Simulation summary

With r²SCAN, we obtain for AlCr2B in #194 (uniaxially strained by -0.8% along [11-20]) a lattice constant c of 12.65 Å, a density of 5.257 g/cm³, a mean distance to the nearest neighbour of 2.153 Å, a shortest distance from Cr to its first shell of neighbours of 1.998 Å, a longest distance from Cr to its first shell of neighbours of 2.004 Å and a mean transverse strain of 0.208 %.
Calculations on iron tetrafluoride in #65 (uniaxially strained by -0.75% along [100]) with r2SCAN+rVV10 (remark: not the ground state) yield a lattice constant c of 3.001 Å, a density of 3.631 g/cm³, a mean distance to the nearest neighbour of 1.795 Å, a shortest distance from F to its first shell of neighbours of 1.703 Å and a longest distance from F to its first shell of neighbours of 1.933 Å.